First-principles data

RuO₄(ads) on TiN(111) with NH termination, one NH on every next nitrogen lattice site (molecular adsorbate, areal density 1.08 nm⁻²) was studied in rev-vdW-DF2 (remark: an idealized termination; a bond of the surface opens), where its shortest bond from adsorbate O to surface Ti equals 1.94 Å.